Relaxed structures from a DFT study of these cases:
- a 2-atom Mg cluster on bare β-Mo2N(001)
- a single Mg adatom on bare β-Mo2N(001)
- a 3-atom Mg cluster on bare β-Mo2N(001)
- a 4-atom Mg cluster on bare β-Mo2N(001)
- a 5-atom Mg cluster on bare β-Mo2N(001)
- a 6-atom Mg cluster on bare β-Mo2N(001)

They can include metastable forms and reference structures, such as a clean host or a free molecule. Learned potentials proposed many of the starting structures, and made any amorphous part.

A slab (Mg4Mo64N32), relaxed in RPBE with the first 48 atoms held:
100
Lattice="12.0144 0 0 0 12.0144 0 0 0 24.9" pbc="T T F"
Mo 3.004 0 2
Mo 9.011 0 2
Mo 0 3.004 2
Mo 6.007 3.004 2
Mo 3.004 6.007 2
Mo 9.011 6.007 2
Mo 0 9.011 2
Mo 6.007 9.011 2
N 4.505 1.502 2.11
N 10.513 1.502 2.11
N 1.502 4.505 2.11
N 7.509 4.505 2.11
N 4.505 7.509 2.11
N 10.513 7.509 2.11
N 1.502 10.513 2.11
N 7.509 10.513 2.11
Mo 0 0 2.221
Mo 6.007 0 2.221
Mo 3.004 3.004 2.221
Mo 9.011 3.004 2.221
Mo 0 6.007 2.221
Mo 6.007 6.007 2.221
Mo 3.004 9.011 2.221
Mo 9.011 9.011 2.221
Mo 1.502 1.502 3.975
Mo 7.509 1.502 3.975
Mo 4.505 4.505 3.975
Mo 10.513 4.505 3.975
Mo 1.502 7.509 3.975
Mo 7.509 7.509 3.975
Mo 4.505 10.513 3.975
Mo 10.513 10.513 3.975
N 3.004 0 4.085
N 9.011 0 4.085
N 0 3.004 4.085
N 6.007 3.004 4.085
N 3.004 6.007 4.085
N 9.011 6.007 4.085
N 0 9.011 4.085
N 6.007 9.011 4.085
Mo 4.505 1.502 4.196
Mo 10.513 1.502 4.196
Mo 1.502 4.505 4.196
Mo 7.509 4.505 4.196
Mo 4.505 7.509 4.196
Mo 10.513 7.509 4.196
Mo 1.502 10.513 4.196
Mo 7.509 10.513 4.196
N 1.5 1.502 6.122
N 7.513 1.5 6.114
N 4.5 4.505 6.133
N 10.509 4.501 6.131
N 1.507 7.51 6.133
N 7.512 7.514 6.132
N 4.508 10.514 6.125
N 10.507 10.515 6.113
Mo 6.015 0.004 6.156
Mo 12.007 12.009 6.15
Mo 2.987 2.994 6.26
Mo 8.997 2.989 6.257
Mo 0.001 6.003 6.253
Mo 6.006 6.012 6.254
Mo 3.019 9.021 6.26
Mo 9.024 9.028 6.258
Mo 3.003 0 6.361
Mo 9.011 0.002 6.357
Mo 0.01 3.009 6.353
Mo 6.004 3.009 6.351
Mo 3.004 6.007 6.361
Mo 9.011 6.008 6.355
Mo 0.005 9.007 6.351
Mo 6.001 9.009 6.354
Mo 4.495 1.506 8.095
Mo 10.505 1.498 8.111
Mo 1.491 4.517 8.065
Mo 4.515 4.494 8.139
Mo 7.499 4.525 8.063
Mo 10.526 4.516 8.136
Mo 1.492 7.521 8.139
Mo 4.515 7.498 8.065
Mo 7.497 7.498 8.137
Mo 10.523 7.491 8.063
Mo 1.509 10.508 8.096
Mo 7.514 10.512 8.113
N 5.998 0.008 8.209
Mo 1.563 1.553 8.161
Mo 7.556 1.562 8.171
Mo 4.444 10.462 8.162
Mo 10.466 10.458 8.171
N 0.01 12.009 8.201
N 3.007 3.049 8.49
N 9.018 3.078 8.458
N 0.009 6.011 8.49
N 5.997 6.005 8.491
N 9.006 8.939 8.46
N 3.001 8.967 8.49
Mg 9 0.005 10.224
Mg 5.938 0.074 10.354
Mg 0.058 11.955 10.357
Mg 10.059 11.874 13.16

A slab (Mg5Mo64N32), relaxed in PBEsol with the first 48 atoms held:
101
Lattice="12.0144 0 0 0 12.0144 0 0 0 24.9" pbc="T T F"
Mo 3.004 0 2
Mo 9.011 0 2
Mo 0 3.004 2
Mo 6.007 3.004 2
Mo 3.004 6.007 2
Mo 9.011 6.007 2
Mo 0 9.011 2
Mo 6.007 9.011 2
N 4.505 1.502 2.11
N 10.513 1.502 2.11
N 1.502 4.505 2.11
N 7.509 4.505 2.11
N 4.505 7.509 2.11
N 10.513 7.509 2.11
N 1.502 10.513 2.11
N 7.509 10.513 2.11
Mo 0 0 2.221
Mo 6.007 0 2.221
Mo 3.004 3.004 2.221
Mo 9.011 3.004 2.221
Mo 0 6.007 2.221
Mo 6.007 6.007 2.221
Mo 3.004 9.011 2.221
Mo 9.011 9.011 2.221
Mo 1.502 1.502 3.975
Mo 7.509 1.502 3.975
Mo 4.505 4.505 3.975
Mo 10.513 4.505 3.975
Mo 1.502 7.509 3.975
Mo 7.509 7.509 3.975
Mo 4.505 10.513 3.975
Mo 10.513 10.513 3.975
N 3.004 0 4.085
N 9.011 0 4.085
N 0 3.004 4.085
N 6.007 3.004 4.085
N 3.004 6.007 4.085
N 9.011 6.007 4.085
N 0 9.011 4.085
N 6.007 9.011 4.085
Mo 4.505 1.502 4.196
Mo 10.513 1.502 4.196
Mo 1.502 4.505 4.196
Mo 7.509 4.505 4.196
Mo 4.505 7.509 4.196
Mo 10.513 7.509 4.196
Mo 1.502 10.513 4.196
Mo 7.509 10.513 4.196
N 1.497 1.504 6.039
Mo 3.009 2.998 6.042
N 10.515 4.507 6.048
Mo 12.009 6.013 6.047
N 1.499 7.509 6.045
Mo 0.002 0.014 6.139
N 7.512 1.508 6.055
N 4.501 4.508 6.052
N 7.505 7.509 6.055
Mo 9.009 9.034 6.142
N 4.503 10.506 6.055
N 10.516 10.512 6.055
Mo 6.007 12.009 6.142
Mo 9.034 3.023 6.167
Mo 5.987 5.993 6.171
Mo 2.987 8.992 6.155
Mo 3.002 -0.001 6.255
Mo 6.015 3.011 6.26
Mo 11.995 2.982 6.274
Mo 3.026 6.027 6.274
Mo 9.006 6.006 6.26
Mo 0.021 9.028 6.27
Mo 6.019 9.02 6.267
Mo 8.998 12.013 6.258
Mo 7.509 4.506 7.946
Mo 7.503 10.517 7.947
Mo 4.523 1.482 7.952
Mo 7.486 1.488 8.019
Mo 10.515 1.509 7.985
Mo 1.5 4.504 7.997
Mo 4.508 7.497 7.989
Mo 7.528 7.506 8.019
Mo 10.5 7.535 7.982
Mo 1.481 10.496 7.982
Mo 10.509 10.504 8.047
Mo 4.52 10.55 8.018
Mo 1.467 1.449 8.061
N 3.044 2.978 8.055
Mo 10.442 4.429 8.07
Mo 4.566 4.565 8.076
N 11.978 6.027 8.059
Mo 1.581 7.566 8.082
N 8.943 2.975 8.316
N 6.068 6.025 8.319
N 8.956 9.04 8.288
N 3.069 9.063 8.276
N 6.026 12.005 8.319
N 11.99 12.004 8.251
Mg 0.041 2.99 9.986
Mg 2.96 5.968 10.002
Mg 0.009 9.01 9.98
Mg 3.163 2.852 10.157
Mg 11.802 6.011 10.161

A slab (Mg5Mo64N32), relaxed in PBEsol with the first 48 atoms held:
101
Lattice="12.0144 0 0 0 12.0144 0 0 0 24.9" pbc="T T F"
Mo 3.004 0 2
Mo 9.011 0 2
Mo 0 3.004 2
Mo 6.007 3.004 2
Mo 3.004 6.007 2
Mo 9.011 6.007 2
Mo 0 9.011 2
Mo 6.007 9.011 2
N 4.505 1.502 2.11
N 10.513 1.502 2.11
N 1.502 4.505 2.11
N 7.509 4.505 2.11
N 4.505 7.509 2.11
N 10.513 7.509 2.11
N 1.502 10.513 2.11
N 7.509 10.513 2.11
Mo 0 0 2.221
Mo 6.007 0 2.221
Mo 3.004 3.004 2.221
Mo 9.011 3.004 2.221
Mo 0 6.007 2.221
Mo 6.007 6.007 2.221
Mo 3.004 9.011 2.221
Mo 9.011 9.011 2.221
Mo 1.502 1.502 3.975
Mo 7.509 1.502 3.975
Mo 4.505 4.505 3.975
Mo 10.513 4.505 3.975
Mo 1.502 7.509 3.975
Mo 7.509 7.509 3.975
Mo 4.505 10.513 3.975
Mo 10.513 10.513 3.975
N 3.004 0 4.085
N 9.011 0 4.085
N 0 3.004 4.085
N 6.007 3.004 4.085
N 3.004 6.007 4.085
N 9.011 6.007 4.085
N 0 9.011 4.085
N 6.007 9.011 4.085
Mo 4.505 1.502 4.196
Mo 10.513 1.502 4.196
Mo 1.502 4.505 4.196
Mo 7.509 4.505 4.196
Mo 4.505 7.509 4.196
Mo 10.513 7.509 4.196
Mo 1.502 10.513 4.196
Mo 7.509 10.513 4.196
N 1.498 1.499 6.045
N 7.512 1.504 6.045
N 10.509 4.502 6.046
N 1.504 7.513 6.046
N 4.501 10.51 6.046
N 10.515 10.516 6.045
Mo -0.001 0 6.055
Mo 6.006 0 6.104
Mo 8.992 3.022 6.148
N 4.501 4.502 6.054
Mo 0 6.007 6.104
Mo 6.007 6.007 6.149
N 7.513 7.513 6.054
Mo 3.021 8.993 6.148
Mo 2.983 2.984 6.158
Mo 9.03 9.031 6.158
Mo 3.016 0.011 6.268
Mo 0.01 3.017 6.268
Mo 6.006 3.012 6.255
Mo 3.011 6.007 6.255
Mo 9.002 6.008 6.255
Mo 6.007 9.002 6.255
Mo 12.003 8.997 6.268
Mo 8.996 12.003 6.268
Mo 7.493 4.52 7.945
Mo 4.52 7.494 7.945
Mo 4.502 1.472 7.979
Mo 7.513 1.501 8.04
Mo 10.5 1.514 8.01
Mo 1.472 4.502 7.979
Mo 4.522 4.522 8.02
Mo 10.513 4.502 8.04
Mo 1.501 7.513 8.04
Mo 7.492 7.492 8.02
Mo 10.542 7.513 7.979
Mo 1.513 10.501 8.011
Mo 4.502 10.513 8.04
Mo 7.512 10.542 7.979
N 0 0 8.063
Mo 1.581 1.581 8.082
Mo 10.433 10.433 8.082
N 6.007 0 8.193
N 0 6.007 8.192
N 3.062 3.062 8.28
N 8.95 3.065 8.26
N 6.007 6.007 8.335
N 3.064 8.95 8.26
N 8.952 8.953 8.28
Mg 9.004 0.024 9.984
Mg 11.99 3.01 9.984
Mg 0.023 9.004 9.984
Mg 3.011 11.991 9.984
Mg 0 0 10.164

A slab (Mg5Mo64N32), relaxed in PBEsol with the first 48 atoms held:
101
Lattice="12.0144 0 0 0 12.0144 0 0 0 24.9" pbc="T T F"
Mo 3.004 0 2
Mo 9.011 0 2
Mo 0 3.004 2
Mo 6.007 3.004 2
Mo 3.004 6.007 2
Mo 9.011 6.007 2
Mo 0 9.011 2
Mo 6.007 9.011 2
N 4.505 1.502 2.11
N 10.513 1.502 2.11
N 1.502 4.505 2.11
N 7.509 4.505 2.11
N 4.505 7.509 2.11
N 10.513 7.509 2.11
N 1.502 10.513 2.11
N 7.509 10.513 2.11
Mo 0 0 2.221
Mo 6.007 0 2.221
Mo 3.004 3.004 2.221
Mo 9.011 3.004 2.221
Mo 0 6.007 2.221
Mo 6.007 6.007 2.221
Mo 3.004 9.011 2.221
Mo 9.011 9.011 2.221
Mo 1.502 1.502 3.975
Mo 7.509 1.502 3.975
Mo 4.505 4.505 3.975
Mo 10.513 4.505 3.975
Mo 1.502 7.509 3.975
Mo 7.509 7.509 3.975
Mo 4.505 10.513 3.975
Mo 10.513 10.513 3.975
N 3.004 0 4.085
N 9.011 0 4.085
N 0 3.004 4.085
N 6.007 3.004 4.085
N 3.004 6.007 4.085
N 9.011 6.007 4.085
N 0 9.011 4.085
N 6.007 9.011 4.085
Mo 4.505 1.502 4.196
Mo 10.513 1.502 4.196
Mo 1.502 4.505 4.196
Mo 7.509 4.505 4.196
Mo 4.505 7.509 4.196
Mo 10.513 7.509 4.196
Mo 1.502 10.513 4.196
Mo 7.509 10.513 4.196
N 1.499 1.502 6.049
Mo 3.011 2.996 6.039
N 4.505 4.508 6.049
N 10.513 4.503 6.049
Mo 12.007 6.015 6.038
N 1.504 7.509 6.049
N 7.514 1.503 6.06
N 7.504 7.508 6.06
Mo 9.006 9.016 6.148
N 4.504 10.507 6.06
N 10.514 10.518 6.06
Mo 6.012 12.01 6.148
Mo 0.015 0.016 6.17
Mo 9.027 3.019 6.17
Mo 5.991 5.992 6.17
Mo 2.988 8.995 6.17
Mo 6.018 3.013 6.263
Mo 11.987 2.977 6.276
Mo 3.031 6.034 6.276
Mo 9 5.998 6.263
Mo 0.01 9.022 6.263
Mo 6.01 9.014 6.271
Mo 2.994 12.004 6.263
Mo 9.008 12.011 6.271
Mo 7.509 10.512 7.942
Mo 4.522 1.486 7.95
Mo 7.479 1.495 8.026
Mo 10.523 1.512 7.985
Mo 1.502 4.505 7.958
Mo 7.509 4.505 7.953
Mo 4.495 7.499 7.986
Mo 7.539 7.516 8.026
Mo 10.496 7.525 7.95
Mo 1.502 10.513 7.953
Mo 4.512 10.543 8.027
Mo 10.506 10.483 8.026
Mo 1.454 1.449 8.07
N 3.034 2.974 8.056
Mo 10.46 4.457 8.07
Mo 4.558 4.554 8.07
N 11.984 6.037 8.056
Mo 1.55 7.562 8.07
N 8.958 2.982 8.313
N 6.06 6.028 8.313
N 8.99 9.032 8.32
N 3.025 9.063 8.313
N 6.029 11.993 8.32
N 11.993 11.962 8.313
Mg 0.041 3.045 10.034
Mg 2.962 5.966 10.034
Mg 3.138 2.869 10.188
Mg 11.88 6.141 10.188
Mg 1.502 4.505 12.308

A slab (Mg5Mo64N32, net moment 0.5 μB), relaxed in r2SCAN+rVV10 with the first 48 atoms held:
101
Lattice="12.0144 0 0 0 12.0144 0 0 0 24.9" pbc="T T F"
Mo 3.004 0 2
Mo 9.011 0 2
Mo 0 3.004 2
Mo 6.007 3.004 2
Mo 3.004 6.007 2
Mo 9.011 6.007 2
Mo 0 9.011 2
Mo 6.007 9.011 2
N 4.505 1.502 2.11
N 10.513 1.502 2.11
N 1.502 4.505 2.11
N 7.509 4.505 2.11
N 4.505 7.509 2.11
N 10.513 7.509 2.11
N 1.502 10.513 2.11
N 7.509 10.513 2.11
Mo 0 0 2.221
Mo 6.007 0 2.221
Mo 3.004 3.004 2.221
Mo 9.011 3.004 2.221
Mo 0 6.007 2.221
Mo 6.007 6.007 2.221
Mo 3.004 9.011 2.221
Mo 9.011 9.011 2.221
Mo 1.502 1.502 3.975
Mo 7.509 1.502 3.975
Mo 4.505 4.505 3.975
Mo 10.513 4.505 3.975
Mo 1.502 7.509 3.975
Mo 7.509 7.509 3.975
Mo 4.505 10.513 3.975
Mo 10.513 10.513 3.975
N 3.004 0 4.085
N 9.011 0 4.085
N 0 3.004 4.085
N 6.007 3.004 4.085
N 3.004 6.007 4.085
N 9.011 6.007 4.085
N 0 9.011 4.085
N 6.007 9.011 4.085
Mo 4.505 1.502 4.196
Mo 10.513 1.502 4.196
Mo 1.502 4.505 4.196
Mo 7.509 4.505 4.196
Mo 4.505 7.509 4.196
Mo 10.513 7.509 4.196
Mo 1.502 10.513 4.196
Mo 7.509 10.513 4.196
Mo 3.009 2.995 6.022
Mo 12.007 6.013 6.025
N 1.498 1.505 6.055
N 7.516 1.509 6.07
N 4.496 4.503 6.072
N 10.518 4.511 6.066
N 1.493 7.502 6.064
N 7.499 7.507 6.07
N 4.498 10.499 6.07
N 10.517 10.513 6.071
Mo 0 0.019 6.157
Mo 9.041 3.027 6.192
Mo 5.981 5.991 6.195
Mo 2.982 8.983 6.179
Mo 9.005 9.039 6.153
Mo 6.007 12.007 6.158
Mo 6.013 3.008 6.29
Mo 11.986 2.974 6.307
Mo 3.036 6.034 6.308
Mo 9.004 6.005 6.289
Mo 0.024 9.03 6.303
Mo 6.024 9.024 6.298
Mo 3.001 12.011 6.284
Mo 8.992 12.011 6.289
Mo 4.518 1.485 7.968
Mo 7.476 1.485 8.047
Mo 10.518 1.512 8.021
N 3.045 2.982 8.045
Mo 1.499 4.505 8.019
Mo 7.509 4.506 7.962
N 11.973 6.031 8.05
Mo 4.508 7.496 8.024
Mo 7.543 7.5 8.047
Mo 10.506 7.536 8.001
Mo 1.474 10.49 8.016
Mo 7.503 10.516 7.967
Mo 4.525 10.564 8.045
Mo 1.457 1.44 8.095
Mo 10.425 4.409 8.107
Mo 4.583 4.583 8.113
Mo 1.604 7.579 8.118
Mo 10.513 10.495 8.079
N 8.951 9.043 8.321
N 3.087 9.08 8.321
N 11.982 12 8.29
N 8.923 2.962 8.366
N 6.086 6.035 8.37
N 6.027 12.007 8.366
Mg 0.056 3.003 10.028
Mg 2.949 5.956 10.046
Mg 0.012 9 10.028
Mg 3.157 2.865 10.149
Mg 11.821 6.01 10.15

A slab (Mg5Mo64N32), relaxed in RPBE with the first 48 atoms held:
101
Lattice="12.0144 0 0 0 12.0144 0 0 0 24.9" pbc="T T F"
Mo 3.004 0 2
Mo 9.011 0 2
Mo 0 3.004 2
Mo 6.007 3.004 2
Mo 3.004 6.007 2
Mo 9.011 6.007 2
Mo 0 9.011 2
Mo 6.007 9.011 2
N 4.505 1.502 2.11
N 10.513 1.502 2.11
N 1.502 4.505 2.11
N 7.509 4.505 2.11
N 4.505 7.509 2.11
N 10.513 7.509 2.11
N 1.502 10.513 2.11
N 7.509 10.513 2.11
Mo 0 0 2.221
Mo 6.007 0 2.221
Mo 3.004 3.004 2.221
Mo 9.011 3.004 2.221
Mo 0 6.007 2.221
Mo 6.007 6.007 2.221
Mo 3.004 9.011 2.221
Mo 9.011 9.011 2.221
Mo 1.502 1.502 3.975
Mo 7.509 1.502 3.975
Mo 4.505 4.505 3.975
Mo 10.513 4.505 3.975
Mo 1.502 7.509 3.975
Mo 7.509 7.509 3.975
Mo 4.505 10.513 3.975
Mo 10.513 10.513 3.975
N 3.004 0 4.085
N 9.011 0 4.085
N 0 3.004 4.085
N 6.007 3.004 4.085
N 3.004 6.007 4.085
N 9.011 6.007 4.085
N 0 9.011 4.085
N 6.007 9.011 4.085
Mo 4.505 1.502 4.196
Mo 10.513 1.502 4.196
Mo 1.502 4.505 4.196
Mo 7.509 4.505 4.196
Mo 4.505 7.509 4.196
Mo 10.513 7.509 4.196
Mo 1.502 10.513 4.196
Mo 7.509 10.513 4.196
N 1.498 1.502 6.098
N 7.515 1.509 6.121
Mo 3.01 2.996 6.138
N 4.502 4.507 6.116
N 10.516 4.508 6.109
N 1.499 7.51 6.107
N 7.504 7.508 6.123
N 4.501 10.502 6.12
N 10.518 10.513 6.124
Mo 0.003 0.016 6.232
Mo 12.008 6.015 6.157
Mo 9.008 9.037 6.235
Mo 6.009 12.008 6.229
Mo 3.006 0 6.337
Mo 8.999 -0.001 6.341
Mo 6.014 3.009 6.344
Mo 9.037 3.026 6.258
Mo 5.984 5.992 6.264
Mo 9.007 6.008 6.345
Mo 2.984 8.986 6.252
Mo 6.019 9.019 6.349
Mo 11.997 2.984 6.36
Mo 3.025 6.025 6.361
Mo 0.021 9.03 6.36
Mo 4.524 1.478 8.072
Mo 7.485 1.486 8.122
Mo 10.517 1.515 8.106
Mo 1.501 4.503 8.116
Mo 7.511 4.508 8.06
Mo 4.505 7.493 8.111
Mo 7.532 7.508 8.124
Mo 10.496 7.54 8.107
Mo 1.477 10.491 8.105
Mo 7.503 10.518 8.065
Mo 4.523 10.551 8.119
Mo 1.465 1.456 8.168
N 3.044 2.98 8.192
Mo 10.45 4.426 8.182
Mo 4.563 4.569 8.188
N 11.976 6.028 8.208
Mo 1.582 7.558 8.191
Mo 10.513 10.499 8.158
N 8.953 9.042 8.449
N 3.072 9.066 8.426
N 11.989 12.005 8.393
N 8.938 2.973 8.464
N 6.073 6.029 8.47
N 6.028 12.003 8.478
Mg 0.054 2.991 10.192
Mg 2.94 5.954 10.211
Mg 0.013 9.006 10.187
Mg 3.184 2.828 10.344
Mg 11.75 6.011 10.36

A slab (Mg5Mo64N32, net moment 0.6 μB), relaxed in r2SCAN+rVV10 with the first 48 atoms held:
101
Lattice="12.0144 0 0 0 12.0144 0 0 0 24.9" pbc="T T F"
Mo 3.004 0 2
Mo 9.011 0 2
Mo 0 3.004 2
Mo 6.007 3.004 2
Mo 3.004 6.007 2
Mo 9.011 6.007 2
Mo 0 9.011 2
Mo 6.007 9.011 2
N 4.505 1.502 2.11
N 10.513 1.502 2.11
N 1.502 4.505 2.11
N 7.509 4.505 2.11
N 4.505 7.509 2.11
N 10.513 7.509 2.11
N 1.502 10.513 2.11
N 7.509 10.513 2.11
Mo 0 0 2.221
Mo 6.007 0 2.221
Mo 3.004 3.004 2.221
Mo 9.011 3.004 2.221
Mo 0 6.007 2.221
Mo 6.007 6.007 2.221
Mo 3.004 9.011 2.221
Mo 9.011 9.011 2.221
Mo 1.502 1.502 3.975
Mo 7.509 1.502 3.975
Mo 4.505 4.505 3.975
Mo 10.513 4.505 3.975
Mo 1.502 7.509 3.975
Mo 7.509 7.509 3.975
Mo 4.505 10.513 3.975
Mo 10.513 10.513 3.975
N 3.004 0 4.085
N 9.011 0 4.085
N 0 3.004 4.085
N 6.007 3.004 4.085
N 3.004 6.007 4.085
N 9.011 6.007 4.085
N 0 9.011 4.085
N 6.007 9.011 4.085
Mo 4.505 1.502 4.196
Mo 10.513 1.502 4.196
Mo 1.502 4.505 4.196
Mo 7.509 4.505 4.196
Mo 4.505 7.509 4.196
Mo 10.513 7.509 4.196
Mo 1.502 10.513 4.196
Mo 7.509 10.513 4.196
Mo 3.01 2.995 6.022
Mo 12.006 6.014 6.021
N 1.502 1.504 6.065
N 7.518 1.504 6.074
N 4.5 4.502 6.066
N 10.515 4.506 6.065
N 1.499 7.504 6.066
N 7.497 7.504 6.074
N 4.501 10.501 6.074
N 10.514 10.521 6.074
Mo 0.018 0.024 6.193
Mo 9.035 3.022 6.193
Mo 5.982 5.989 6.192
Mo 2.986 8.986 6.192
Mo 9.004 9.016 6.161
Mo 6.013 12.007 6.161
Mo 6.015 3.009 6.295
Mo 11.981 2.97 6.309
Mo 3.035 6.039 6.308
Mo 8.999 5.998 6.293
Mo 0.005 9.019 6.295
Mo 6.013 9.016 6.302
Mo 2.995 12.003 6.294
Mo 9.005 12.008 6.302
Mo 4.519 1.491 7.971
Mo 10.526 1.515 8.021
N 3.032 2.973 8.049
Mo 1.502 4.506 7.98
Mo 7.507 4.504 7.972
N 11.983 6.036 8.048
Mo 4.492 7.496 8.022
Mo 10.501 7.522 7.971
Mo 1.5 10.511 7.972
Mo 7.509 10.512 7.965
Mo 1.433 1.437 8.106
Mo 7.473 1.489 8.054
Mo 10.447 4.436 8.105
Mo 4.569 4.574 8.105
Mo 7.548 7.518 8.053
Mo 1.57 7.573 8.105
Mo 10.5 10.476 8.054
Mo 4.515 10.551 8.053
N 8.94 2.971 8.363
N 6.077 6.038 8.362
N 8.989 9.032 8.363
N 3.035 9.081 8.362
N 11.982 11.944 8.363
N 6.029 11.993 8.363
Mg 0.051 3.055 10.088
Mg 2.954 5.959 10.088
Mg 3.12 2.89 10.181
Mg 11.9 6.125 10.181
Mg 1.5 4.506 12.354

A slab (Mg5Mo64N32), relaxed in RPBE with the first 48 atoms held:
101
Lattice="12.0144 0 0 0 12.0144 0 0 0 24.9" pbc="T T F"
Mo 3.004 0 2
Mo 9.011 0 2
Mo 0 3.004 2
Mo 6.007 3.004 2
Mo 3.004 6.007 2
Mo 9.011 6.007 2
Mo 0 9.011 2
Mo 6.007 9.011 2
N 4.505 1.502 2.11
N 10.513 1.502 2.11
N 1.502 4.505 2.11
N 7.509 4.505 2.11
N 4.505 7.509 2.11
N 10.513 7.509 2.11
N 1.502 10.513 2.11
N 7.509 10.513 2.11
Mo 0 0 2.221
Mo 6.007 0 2.221
Mo 3.004 3.004 2.221
Mo 9.011 3.004 2.221
Mo 0 6.007 2.221
Mo 6.007 6.007 2.221
Mo 3.004 9.011 2.221
Mo 9.011 9.011 2.221
Mo 1.502 1.502 3.975
Mo 7.509 1.502 3.975
Mo 4.505 4.505 3.975
Mo 10.513 4.505 3.975
Mo 1.502 7.509 3.975
Mo 7.509 7.509 3.975
Mo 4.505 10.513 3.975
Mo 10.513 10.513 3.975
N 3.004 0 4.085
N 9.011 0 4.085
N 0 3.004 4.085
N 6.007 3.004 4.085
N 3.004 6.007 4.085
N 9.011 6.007 4.085
N 0 9.011 4.085
N 6.007 9.011 4.085
Mo 4.505 1.502 4.196
Mo 10.513 1.502 4.196
Mo 1.502 4.505 4.196
Mo 7.509 4.505 4.196
Mo 4.505 7.509 4.196
Mo 10.513 7.509 4.196
Mo 1.502 10.513 4.196
Mo 7.509 10.513 4.196
N 1.501 1.502 6.112
N 7.516 1.505 6.128
Mo 3.011 2.996 6.135
N 4.505 4.507 6.112
N 10.513 4.504 6.112
Mo 12.007 6.014 6.135
N 1.503 7.509 6.112
N 7.502 7.506 6.128
N 4.503 10.505 6.128
N 10.515 10.52 6.128
Mo 9.005 9.017 6.238
Mo 6.013 12.009 6.238
Mo 0.018 0.02 6.262
Mo 6.017 3.01 6.349
Mo 9.03 3.022 6.262
Mo 5.988 5.989 6.262
Mo 9.001 6.001 6.349
Mo 0.006 9.021 6.349
Mo 2.986 8.991 6.262
Mo 2.998 12.004 6.349
Mo 11.99 2.979 6.362
Mo 3.028 6.032 6.362
Mo 6.01 9.013 6.354
Mo 9.008 12.012 6.354
Mo 4.525 1.483 8.075
Mo 7.479 1.491 8.132
Mo 10.526 1.515 8.106
Mo 1.502 4.505 8.087
Mo 7.509 4.505 8.069
Mo 4.492 7.496 8.106
Mo 7.539 7.52 8.132
Mo 10.493 7.529 8.075
Mo 1.502 10.513 8.069
Mo 4.517 10.543 8.132
Mo 7.509 10.513 8.062
Mo 10.502 10.482 8.132
Mo 1.452 1.454 8.179
N 3.034 2.974 8.193
Mo 10.465 4.456 8.179
Mo 4.554 4.555 8.179
N 11.984 6.037 8.193
Mo 1.551 7.557 8.179
N 8.956 2.979 8.463
N 6.063 6.031 8.463
N 8.987 9.034 8.482
N 3.028 9.066 8.463
N 6.031 11.991 8.483
N 11.99 11.959 8.463
Mg 0.049 3.052 10.248
Mg 2.956 5.959 10.248
Mg 3.156 2.852 10.377
Mg 11.863 6.159 10.377
Mg 1.502 4.506 12.577

A slab (Mg6Mo64N32), relaxed in PBEsol with the first 48 atoms held:
102
Lattice="12.0144 0 0 0 12.0144 0 0 0 24.9" pbc="T T F"
Mo 3.004 0 2
Mo 9.011 0 2
Mo 0 3.004 2
Mo 6.007 3.004 2
Mo 3.004 6.007 2
Mo 9.011 6.007 2
Mo 0 9.011 2
Mo 6.007 9.011 2
N 4.505 1.502 2.11
N 10.513 1.502 2.11
N 1.502 4.505 2.11
N 7.509 4.505 2.11
N 4.505 7.509 2.11
N 10.513 7.509 2.11
N 1.502 10.513 2.11
N 7.509 10.513 2.11
Mo 0 0 2.221
Mo 6.007 0 2.221
Mo 3.004 3.004 2.221
Mo 9.011 3.004 2.221
Mo 0 6.007 2.221
Mo 6.007 6.007 2.221
Mo 3.004 9.011 2.221
Mo 9.011 9.011 2.221
Mo 1.502 1.502 3.975
Mo 7.509 1.502 3.975
Mo 4.505 4.505 3.975
Mo 10.513 4.505 3.975
Mo 1.502 7.509 3.975
Mo 7.509 7.509 3.975
Mo 4.505 10.513 3.975
Mo 10.513 10.513 3.975
N 3.004 0 4.085
N 9.011 0 4.085
N 0 3.004 4.085
N 6.007 3.004 4.085
N 3.004 6.007 4.085
N 9.011 6.007 4.085
N 0 9.011 4.085
N 6.007 9.011 4.085
Mo 4.505 1.502 4.196
Mo 10.513 1.502 4.196
Mo 1.502 4.505 4.196
Mo 7.509 4.505 4.196
Mo 4.505 7.509 4.196
Mo 10.513 7.509 4.196
Mo 1.502 10.513 4.196
Mo 7.509 10.513 4.196
N 10.519 4.508 6.048
Mo 0.001 6.007 6.037
N 1.5 7.503 6.048
N 7.512 7.506 6.038
N 10.516 10.51 6.038
Mo 6.008 0 6.139
N 1.501 1.504 6.051
N 7.516 1.506 6.053
Mo 3.026 2.982 6.138
N 4.503 4.506 6.051
Mo 6.018 6.01 6.138
Mo 9.004 9.018 6.053
N 4.501 10.505 6.053
Mo 12.012 12.003 6.138
Mo 9.032 3.026 6.161
Mo 2.981 8.99 6.16
Mo 3.019 0.006 6.255
Mo 6.001 2.988 6.255
Mo 11.995 2.983 6.27
Mo 3.024 6.027 6.27
Mo 8.986 5.988 6.266
Mo 0.019 9.035 6.266
Mo 6.009 9.012 6.255
Mo 9.01 12.012 6.255
Mo 4.517 1.49 7.948
Mo 1.496 1.505 8.042
Mo 7.488 1.474 8.015
Mo 10.539 1.517 7.982
Mo 1.515 4.492 7.999
Mo 4.502 4.511 8.042
Mo 7.503 4.509 7.983
N 0.015 5.992 8.046
Mo 4.49 7.482 7.982
Mo 10.511 7.511 8
Mo 1.498 10.518 7.983
Mo 4.533 10.534 8.015
Mo 7.491 10.531 7.956
Mo 10.41 4.429 8.086
Mo 7.465 7.468 8.058
Mo 1.577 7.612 8.085
N 8.976 9.045 8.069
Mo 10.554 10.556 8.058
N 0.018 0.014 8.249
N 5.993 5.99 8.249
N 5.999 0.008 8.32
N 3.065 2.942 8.251
N 8.945 2.936 8.289
N 3.071 9.076 8.288
Mg 0.032 3.021 9.981
Mg 2.986 5.975 9.981
Mg 8.977 6.031 9.996
Mg 11.99 9.045 9.996
Mg 12.007 6.015 10.145
Mg 8.862 9.159 10.171
